Co2Fe0.75V0.25Al (Fm-3m), chemically disordered alloy; r²SCAN; ΔE_f: -0.40 eV atom⁻¹
orthorhombic Y4GeO8 (Pnma), cerium on the yttrium site (Ce(Y)), Wyckoff position 4c at (0.02, 0.25, 0.03); HSE06; transition level ε(+/0) measured from the VBM: 3.07 eV; transition level ε(+/0) measured down from the CBM: 1.93 eV